Computed values

Compound, Space group, System, Theory, Volume per atom [Å³/atom]
SnGeS3Se, No. 1, (001) in-plane biaxial strain of -1.5%, DFT-r2SCAN, 27.2